crystal	case	method	remark	Ga 1s BE shift (initial state only) vs. mean Ga BE of the defect-free film [eV]	initial-state contribution to the Ga 1s binding energy shift, referenced to the same atom with no defect present [eV]
amorphous InGaZnO4 quenched at 270 K/ps	Ga atom (bonded to 4 O; 3.47 Å from the defect) at an O vacancy holding one H (charge -1; as H on metal; the missing O was bonded to 1 In and 3 Zn; nearest metals In at 1.6 Å, In at 1.8 Å, Zn at 2.0 Å, Zn at 3.6 Å and In at 3.9 Å)	r2SCAN	not checked against measurements; a learned potential made the glass; metals trap two of the electrons, and in HSE06 such forms are almost never as stable as charge +1; includes a lasting rearrangement of the glass; without the cell's charged background, about 0.2 eV higher per unit of positive charge; with the core hole its sign may differ	0.18	0.05